orthorhombic Cd3MnTe4 (space group Pmm2), +4.5% biaxial strain in the (001) plane
functional: PBEsol
hole mass (harmonic mean over directions): 0.246 m_e
largest spin moment on one atom: 4.142 μB
energy relative to the unstrained cell: 14.86 meV/atom
mean in-plane stress, positive in tension: 1.577 GPa

InGa3Se3S (space group P3m1), +1.5% uniaxial strain along [0001], other dimensions held
functional: LDA
hole mass (harmonic mean over directions): 0.238 m_e
energy relative to the unstrained cell: 0.392 meV/atom
uniaxial stress, positive in tension: 0.476 GPa

lithium niobate-type zinc metagermanate, +2% biaxial strain in the (10-10) plane, other dimensions held
functional: LDA
hole mass (harmonic mean over directions): 2.446 m_e
energy relative to the unstrained cell: 10.86 meV/atom
mean in-plane stress, positive in tension: 8.922 GPa

BaPbTi2O6 (space group I4mm), +1.6% biaxial strain in the (001) plane
functional: LDA
remark: doubtful
hole mass (harmonic mean over directions): 0.939 m_e

Na2Mg3Te4 (space group P-43m)
functional: LDA
hole mass (harmonic mean over directions): 0.484 m_e
shear modulus (Hill average): 8.44 GPa
Young's modulus (Hill average): 23.12 GPa
elastic constant C11: 41.95 GPa
elastic constant C12: 23.63 GPa

SbTaO4 (space group Cmmm)
functional: PBEsol
hole mass (harmonic mean over directions): 1.477 m_e

monoclinic ordered Sc0.8In0.2N (space group C2/m)
functional: PBEsol
hole mass (harmonic mean over directions): 0.520 m_e
shear modulus (Hill average): 141.0 GPa
Young's modulus (Hill average): 344.2 GPa
Poisson's ratio (Hill average): 0.220
longitudinal speed of sound in a polycrystal: 8.614 km/s

trigonal ordered Cd0.25Hg0.25Zn0.5S (space group P3m1)
functional: PBE
hole mass (harmonic mean over directions): 0.337 m_e

monoclinic silica (space group C2/c), -2.25% biaxial strain in the (001) plane
functional: PBEsol
remark: doubtful
hole mass (harmonic mean over directions): 6.789 m_e

rhombohedral B2LaS6Sc (space group R-3)
functional: r2SCAN
hole mass (harmonic mean over directions): 0.721 m_e

cubic thallium lead iodide (space group Pm-3m)
functional: PBEsol
hole mass (harmonic mean over directions): 0.122 m_e

monoclinic F2HNa3 (space group C2/m), -0.8% uniaxial strain along [100]
functional: rev-vdW-DF2
remark: doubtful
hole mass (harmonic mean over directions): 3.001 m_e

rhombohedral AgBrClNa (space group R3m)
functional: PBE
hole mass (harmonic mean over directions): 1.339 m_e
shear modulus (Hill average): 4.21 GPa
Young's modulus (Hill average): 12.03 GPa
elastic constant C11: 37.14 GPa
elastic constant C12: 25.27 GPa

rhombohedral ordered Al0.5In0.5GaO3 (space group R3), on the lattice of ScInGa2O6
functional: PBEsol
remark: doubtful
hole mass (harmonic mean over directions): 1.481 m_e

monoclinic Cd3Ga2O8Sn (space group Cm), +2.4% biaxial strain in the (001) plane, other dimensions held
functional: r2SCAN+rVV10
remark: doubtful
hole mass (harmonic mean over directions): 2.058 m_e

α-MgH2 (space group P42/mnm), at 8 GPa
functional: PBE
hole mass (harmonic mean over directions): 0.957 m_e

monoclinic O8SiTi3 (space group P2/m), -2.4% biaxial strain in the (001) plane
functional: LAK
hole mass (harmonic mean over directions): 3.044 m_e

Pb3ZrSn2O9 (space group P4/mmm), on the lattice of Pb3ZrTi2O9
functional: r2SCAN
remark: doubtful
hole mass (harmonic mean over directions): 0.562 m_e

tetragonal yttrium niobate (space group P-4m2), at 12 GPa
functional: PBEsol
remark: doubtful
hole mass (harmonic mean over directions): 1.349 m_e

La2Si3N4O3 (space group P-421m)
functional: r2SCAN
hole mass (harmonic mean over directions): 1.382 m_e
shear modulus (Hill average): 89.26 GPa
Young's modulus (Hill average): 226.5 GPa
elastic constant C11: 297.5 GPa
elastic constant C12: 121.4 GPa

orthorhombic zirconium germanate (space group Pmn21), -1.5% biaxial strain in the (100) plane
functional: MS2
hole mass (harmonic mean over directions): 1.735 m_e
energy relative to the unstrained cell: 6.105 meV/atom
mean in-plane stress, positive in tension: -5.664 GPa

rhombohedral ordered Ge0.5Si2.5N4 (space group R-3m)
functional: r2SCAN
remark: doubtful
hole mass (harmonic mean over directions): 1.022 m_e

monoclinic zirconium silicate (space group Cm)
functional: PBEsol
remark: doubtful
hole mass (harmonic mean over directions): 2.111 m_e

rhombohedral boron suboxide (space group R-3m)
functional: PBEsol
remark: doubtful
hole mass (harmonic mean over directions): 0.543 m_e